Compound	Symmetry	System	Theory	Result
NiCoBaP2	I-4m2	-	PBEsol+SOC	D(E) averaged from about 0.2 eV below to about 0.2 eV above E_F 0.914 states/eV per atom; maximum atom-resolved spin moment 0.342 μ_B; largest magnitude of the atomic orbital moment μ_L 0.027 μ_B
Hf2WS3Te3	P3m1	-	DFT-LDA	D(E) averaged from about 0.2 eV below to about 0.2 eV above E_F 0.332 states/eV per atom
NbWV4	F-43m	on the lattice of MnWV4	HSE06 hybrid DFT	D(E) averaged from about 0.2 eV below to about 0.2 eV above E_F 0.203 states/eV per atom
rock-salt hafnium carbide	-	+1.5% [110] uniaxial strain	revTPSS	D(E) averaged from about 0.2 eV below to about 0.2 eV above E_F 0.143 states/eV per atom; strain energy per atom 3.692 meV atom⁻¹; σ (uniaxial, tension positive) 6.457 GPa
MoWTiSi6	Fmm2	-	r2SCAN meta-GGA	D(E) averaged from about 0.2 eV below to about 0.2 eV above E_F 0.297 states/eV per atom
Ga2Au3B	Pmm2	-	r2SCAN meta-GGA	D(E) averaged from about 0.2 eV below to about 0.2 eV above E_F 0.281 states/eV per atom; directionally averaged bare plasma frequency 6.045 eV; bulk resistivity × MFP, directional mean 13.17 10⁻¹⁶ Ω m²
cupric oxide	P4_2/mmc	(100) in-plane biaxial strain of +4.5%, no out-of-plane cell relaxation	r2SCAN meta-GGA	D(E) averaged from about 0.2 eV below to about 0.2 eV above E_F 0.580 states/eV per atom; average band velocity magnitude at E_F 2.796 10⁵ m/s; strain energy per atom 53.37 meV atom⁻¹; half-trace of the in-plane stress tensor (compression negative) 15.84 GPa
Sn3Ge4C	P3m1	P = 1.5 GPa	rev-vdW-DF2	D(E) averaged from about 0.2 eV below to about 0.2 eV above E_F 0.100 states/eV per atom